Simulation summary

Within DFT-PBE, CdZn₃O₄ [Pm] (+3% biaxial strain parallel to (001), zero out-of-plane strain) (remark: doubtful: the gap is so narrow that the bands may be inverted) is found to have an electron effective mass of 0.06 electron masses. Within DFT-PBE, GeBi₂Te₄ [R3̄m] is found to have an electron effective mass of 0.12 electron masses.